Ge4SiSe6 (space group Cc), (31-2) surface by r2SCAN+rVV10 -> surface energy σ 0.29 J/m²
Eu2Zn2P3 (space group C2/m), (10-1) surface by r2SCAN+rVV10 -> surface energy σ 0.77 J/m²